{"formula": "the reaction CH3CH(CH3)NC(CH3)NC(CH2)CH2* + O* → CH3CH(CH2)NC(CH3)NC(CH2)CH2* + OH* on Cu(111)", "xc": "harmonic transition-state theory on rev-vdW-DF2", "remark": "this method missed its lab check on barriers", "log10 of the forward reaction rate per site in s⁻¹ at unit coverages and 200 °C": 1.5, "log10 of the forward reaction rate per site in s⁻¹ at unit coverages and 300 °C": 3.4, "log10 of the forward reaction rate per site in s⁻¹ at unit coverages and 400 °C": 4.8, "300 °C reverse rate constant per site at unit coverages, log10(k/s⁻¹)": 4.6}